First-principles data

## NbCl5 adsorbed on bare CoSi2(111), ending in a Si-Co-Si trilayer, coverage 0.91 per nm², intact
rev-vdW-DF2 results
remark: partly dissociated, with a bond stretched by over 18%; at best metastable, as a reacted form is lower in r2SCAN+rVV10
d_min(Nb_ads-Co_surf): 2.72 Å